Calculated properties

crystal	space group	method	electronic permittivity by r2SCAN
marcasite-type RuAs2	Pnnm	DFT (r2SCAN)	19.31